Simulation summary

Within r²SCAN, an O atom (bonded to 2 In, 1 Ga and 1 Zn; 3.84 Å from the defect) at interstitial H (charge +1; as a hydroxyl; nearest metals Ga at 2.4 Å, Zn at 2.5 Å, In at 2.7 Å, Ga at 2.8 Å and In at 3.1 Å) in InGaZnO4 in the amorphous phase (remark: not checked against measurements; a learned potential made the glass; without the cell's charged background, about 0.2 eV higher per unit of positive charge; with the core hole its sign may differ) is found to have an O 1s BE shift (initial state only) vs. mean O BE of the defect-free film of 0.08 eV and an O 1s binding energy shift in the initial-state approximation, relative to the same atom without the defect of 0.00 eV.